Calculated properties

SnPd3Sb2 (P2_1/m) by r²SCAN → Pd 4d projected DOS at the Fermi level (states/eV per Pd atom) 0.27, Sn 5s projected DOS at the Fermi level (states/eV per Sn atom) 0.13, Sn 5p projected DOS at the Fermi level (states/eV per Sn atom) 0.42, Sb 5s projected DOS at the Fermi level (states/eV per Sb atom) 0.076, Sb 5p projected DOS at the Fermi level (states/eV per Sb atom) 0.47
La6Al2O (Fm-3m) by r²SCAN → number of electrons in occupied 5d states per La atom 2.1, La 5d-band center vs. EF (occupied states) -1.36 eV, number of electrons in occupied 4f states per La atom 0.1, La 4f-band center vs. EF (occupied states) -1.21 eV, number of electrons in occupied 3p states per Al atom 2.1, Al 3p-band center vs. EF (occupied states) -1.33 eV
Cu3Ga3SiSe8 (P-4) by r2SCAN with spin–orbit coupling → r²SCAN bandgap including SOC 1.17 eV
GdScZn4 (P6/mmm) by r²SCAN → density of states at the Fermi energy 0.56 per eV per atom
W2UNa2O10 (P-1) by r2SCAN with spin–orbit coupling → hole-band spin splitting 0.00 meV, valence-band linear Rashba/Dresselhaus spin-splitting coefficient 0.00 eV Å, spin-splitting energy ΔE (CB) 0.00 meV, spin-splitting parameter α of the conduction band 0.00 eV Å
FeCm2SbO7 (Imma) by r2SCAN+U → total magnetic moment 0.00 μB per formula unit
pyrochlore Ti2Er2O7 by HSE06 (remark: 4f levels left out) → computed Eg (direct) 4.49 eV
SrRh3 (R-3m) by r²SCAN → average Bader charge of Sr 1.32 e, average Bader charge of Rh -0.44 e
ThKRbCl6 (P-31c) by r2SCAN+rVV10 → in-plane (ab) hole effective mass 16 m_e, hole effective mass along [001] 4.3 m_e
V3Mg2Cu2KO12 (C2/c) by HSE06 → maximum magnitude of the atomic-sphere moment μ(Cu) 0.78 μ_B
Li4NiMn3P4O16 (Pm) by r2SCAN+U → E_above_hull 3 meV per atom, D_calc 3.56 g cm⁻³
In6AgY (Cmmm) by r²SCAN → free-carrier plasma energy without interband screening 5.56 eV, minimum unscreened plasma energy over polarizations 5.07 eV, lowest-energy plasmon 11.39 eV, plasmonic figure of merit −ε′/ε″ at 633 nm 1.1, opaque-surface solar absorptance α_sol 22 %, fraction of daylight transmitted by a 10-nm-thick film 16 %
OsTl3Na2O6 (C2/m) by r²SCAN → average Bader volume per Na atom 8.6 Å3, average Bader volume per Tl atom 23.8 Å3, average Bader volume per Os atom 9.8 Å3, average Bader volume per O atom 14.0 Å3
RbSnGeTe3 (Cmcm) by r2SCAN+rVV10 → N(EF) including spin-orbit coupling 0.18 per eV per atom
InTlI2 (Amm2) by HSE06 → computed Eg (direct) 1.96 eV, bandgap calculated with spin–orbit coupling (SOC) 1.55 eV, computed spin-orbit-corrected direct band-gap energy 1.55 eV
SrSn5Te7 (Cmcm) by r2SCAN+rVV10 → Te 5p-band center vs. EF (occupied states) -2.55 eV
Pt2RhLa2Ca2 (C2/m) by r²SCAN → free-carrier plasma energy without interband screening 3.18 eV, minimum unscreened plasma energy over polarizations 2.96 eV, lowest-energy plasmon 10.41 eV, opaque-surface solar absorptance α_sol 48 %, fraction of daylight transmitted by a 10-nm-thick film 32 %, hyperbolic spectral bandwidth Δ(ħω) 0.00 eV
Zn2AuZr2 (P4/mbm) by r²SCAN → reflectance at 450 nm 50 %, reflectance at 550 nm 53 %, reflectance at 633 nm 53 %, reflectance at 650 nm 53 %
TcAgLi2Cl8 (C2/m) by r²SCAN → nearest-neighbour Tc–Cl distance 2.35 Å, nearest-neighbour Ag–Cl distance 2.41 Å, nearest-neighbour Li–Cl distance 2.46 Å
Ga9Rh4Y11 (Cmmm) by r²SCAN → average Bader charge of Y 1.52 e, average Bader charge of Rh -1.63 e, average Bader charge of Ga -1.13 e
Ac5As2O10Cl (C2/m) by r²SCAN → conduction-band effective mass 0.81 m_e
PdSi4P4 (P1) by r²SCAN → elastic constant C24 28.7 GPa, elastic constant C25 -6.6 GPa, elastic constant C26 -10.4 GPa, elastic constant C34 -3.5 GPa, elastic constant C35 21.9 GPa, elastic constant C36 5.8 GPa
Sc5PTe4 (R-3m) by r²SCAN → number of electrons in occupied 5p states per Te atom 4.7, Te 5p-band center vs. EF (occupied states) -4.47 eV
In2Mg3Sc3 (Pm) by r²SCAN → Sc 3d projected DOS at the Fermi level (states/eV per Sc atom) 1.13, In 5s projected DOS at the Fermi level (states/eV per In atom) 0.014, In 5p projected DOS at the Fermi level (states/eV per In atom) 0.27
Mg2WIr5B2 (P4/mbm) by r²SCAN → interband imaginary permittivity ε″ at 3 eV 18, interband imaginary permittivity ε″ at 5 eV 12
ScYBr3 (C2/m) by r2SCAN+rVV10 → in-plane electron mass 1.6 m_e, electron density-of-states effective mass 3.2 m_e, effective density of states for electrons at room temperature 1.5e+20 cm⁻³, energy separation to the next conduction band 0.08 eV, mh 11 m_e, hole mass mh along the layers 8.8 m_e
FeNi6Pt2 (C2/m) by r²SCAN → number of electrons in occupied 3d states per Fe atom 6.6, Fe 3d-band center vs. EF (occupied states) -3.58 eV, number of electrons in occupied 3d states per Ni atom 8.8, Ni 3d-band center vs. EF (occupied states) -2.21 eV, number of electrons in occupied 5d states per Pt atom 9.0, Pt 5d-band center vs. EF (occupied states) -3.89 eV
BaTiV2O8 (C2/m) by HSE06 → computed E_gap 3.86 eV
CrGeTe3 (R-3) by r2SCAN+rVV10 → effective density of states in the valence band at room temperature 6.2e+19 cm⁻³, valence-band separation Ev1 − Ev2 within the VBM spin channel 0.00 eV, E_VBM − E_VBM(opposite spin) 0.07 eV
RuNiCa (Imma) by HSE06 → computed E_gap 0.00 eV
AgTiHf2 (P4/mmm) by r²SCAN → average Bader charge of Hf 0.21 e, average Bader charge of Ti 0.64 e, average Bader charge of Ag -1.06 e
Al4Pt3PdLa2 (P-4m2) by r²SCAN → cell volume per atom 19.5 Å³/atom